Simulation summary

## AlCo2Ti3 (P4/mmm)
r2SCAN + spin-orbit coupling results
spin magnetisation: 0.38 T

## La2Pt2Ge (Immm)
DFT-r2SCAN results
formation energy: -1.1 eV per atom

## AlPdAu2 (Fmmm)
DFT-r2SCAN results
volume: 16 Å³ per atom

## Rb2NaPuBr6 (P21/c)
r2SCAN+rVV10 results
energy above hull: 22 meV/atom
cohesive energy: 3.50 eV/atom
density: 4.41 g/cm³
formation energy with spin-orbit coupling: -1.947 eV/atom

## ZrMg5 (P-1)
DFT-r2SCAN results
formation energy: 0.0 eV per atom

## HfCu4Se4 (I-42m)
DFT-r2SCAN results
field gradient Vzz (Hf): -0.47 ×10²¹ V/m²
field gradient's asymmetry (Hf): 0.00
quadrupole coupling size (Hf): 37.9 MHz
highest NQR line (Hf): 8.13 MHz
field gradient Vzz (Se): -4.23 ×10²¹ V/m²
field gradient's asymmetry (Se): 0.20

## Sc10Ge4N3 (I4/mmm)
DFT-r2SCAN results
mean interband ε2 from 800 to 2500 nm: 22

## La3PtO7 (Cmcm)
DFT-r2SCAN results
log moment slope with log volume: -0.05
hydrostatic bulk modulus: 114 GPa